DFT (r2SCAN) predicts that the strontium magnesium hydride Sr2MgH6 [P-3m1, No. 164] has a modulus of rigidity of 39.4 GPa, a Young's modulus of 92.3 GPa, a ν of 0.17, a crystal density of 3.15 g/cm3, a bulk modulus −V(∂P/∂V) of 46.8 GPa and a universal anisotropy index A^U of 0.19.

r2SCAN+rVV10 predicts that the aluminum vanadium telluride AlV2Te4 [Fd-3m, No. 227] has a modulus of rigidity of 25.5 GPa, a Young's modulus of 67.4 GPa, a ν of 0.32, a crystal density of 5.62 g/cm3, a bulk modulus −V(∂P/∂V) of 62.5 GPa and a universal anisotropy index A^U of 0.09.

r2SCAN+rVV10 gives Ba2SeF2 [Fddd] a modulus of rigidity of 18.6 GPa, a Young's modulus of 49.6 GPa, a ν of 0.33, a crystal density of 5.02 g/cm3, a bulk modulus −V(∂P/∂V) of 48.7 GPa and a universal anisotropy index A^U of 1.0.

DFT (r2SCAN) predicts that the La-Ir-Pd-Au compound La2IrPdAu [P4/nmm, No. 129] has a modulus of rigidity of 30.4 GPa, a Young's modulus of 81.9 GPa, a ν of 0.34, a crystal density of 10.6 g/cm3, a bulk modulus −V(∂P/∂V) of 87.8 GPa and a universal anisotropy index A^U of 0.42.

r2SCAN+rVV10 predicts that ordered BaAgAs0.5P0.5 [P-6m2, No. 187] has a modulus of rigidity of 35.6 GPa, a Young's modulus of 88.1 GPa, a ν of 0.24, a crystal density of 6.22 g/cm3, a bulk modulus −V(∂P/∂V) of 54.3 GPa and a universal anisotropy index A^U of 0.20.

DFT (r2SCAN) gives ordered Ta2.5Nb0.5Sn [P-4m2, No. 115] a modulus of rigidity of 39.6 GPa, a Young's modulus of 111 GPa, a ν of 0.40, a crystal density of 13.8 g/cm3, a bulk modulus −V(∂P/∂V) of 188 GPa and a universal anisotropy index A^U of 2.7.

r2SCAN+U gives Sr3FeGe2O9 [P-3m1, No. 164] a modulus of rigidity of 98.2 GPa, a Young's modulus of 243 GPa, a ν of 0.23, a crystal density of 5.99 g/cm3, a bulk modulus −V(∂P/∂V) of 152 GPa and a universal anisotropy index A^U of 0.48.

DFT (r2SCAN) predicts that the Ca-Pd-Au compound CaPdAu [Imma, No. 74] has a modulus of rigidity of 39.2 GPa, a Young's modulus of 104 GPa, a ν of 0.33, a crystal density of 9.56 g/cm3, a bulk modulus −V(∂P/∂V) of 101 GPa and a universal anisotropy index A^U of 0.46.